Calculated properties

When barium tritelluride [Pmma, no. 51] is calculated with r2SCAN+rVV10, the permittivity at 633 nm (ε1) is -0.67 and the permittivity at 633 nm (ε2) is 8.4.
We ran r2SCAN+rVV10 on LaBaCl₄ [C2/c, no. 15] and found that its absorption of a small sphere in water (400 to 700 nm) is 13 μm²/μm³ and its absorption of a small sphere in water (700 to 1350 nm) is 7.4 μm²/μm³.
When Y6PN2S2 [C2/m] is calculated with DFT (r2SCAN), the formation energy is -1.83 eV per atom.
We ran DFT (r2SCAN) on Ga₅Pd₂Y [Immm, no. 71] and found that its states at the Fermi level is 0.28 per eV per atom.
When KHf2(PO4)3 [R-3c] is calculated with r2SCAN+SOC, the valence spin splitting is 0.00 meV, the valence spin splitting coefficient α is 0.00 eV Å, the conduction spin splitting is 0.00 meV and the conduction spin splitting coefficient α is 0.00 eV Å.
When Ta4SnC2As [P-6m2] is calculated with DFT (r2SCAN), the field gradient Vzz (Sn) is -22.9 ×10²¹ V/m², the field gradient's asymmetry (Sn) is 0.00, the field gradient Vzz (C) is 0.10 ×10²¹ V/m², the field gradient's asymmetry (C) is 0.00, the field gradient Vzz (As) is -0.89 ×10²¹ V/m² and the field gradient's asymmetry (As) is 0.00.
We ran DFT (r2SCAN) on RhNiZr₂ [P2₁/m, no. 11] and found that its interband ε2 (3 eV) is 18 and its interband ε2 (5 eV) is 11.
We ran DFT (r2SCAN) on IrCo₂Hf [P4/mmm, no. 123] and found that its sizes of spin moments (with spin-orbit coupling, Co) is 1.50 μB.
When ferruccite (sodium tetrafluoroborate) is calculated with r2SCAN+SOC, the valence spin splitting is 0.00 meV, the valence spin splitting coefficient α is 0.00 eV Å, the conduction spin splitting is 0.00 meV and the conduction spin splitting coefficient α is 0.00 eV Å.
When Cu₃Se₂ [R3m, no. 160] is calculated with DFT (r2SCAN), the electrons per atom (filled shells, Cu 3d) is 9.7, the band centre from the Fermi level (filled shells, Cu 3d) is -2.40 eV, the electrons per atom (filled shells, Se 4p) is 4.9 and the band centre from the Fermi level (filled shells, Se 4p) is -3.97 eV.
We ran r2SCAN+rVV10 on C₁₂H₁₆CaCl₂N₄O₄ [C2/c, no. 15] and found that its energy above hull is 157 meV/atom, its cohesive energy is 4.78 eV/atom and its density is 1.61 g/cm³.
We ran DFT (r2SCAN) on Ir₂RuTe₆ [C2/m, no. 12] and found that its formation energy is -0.35 eV per atom.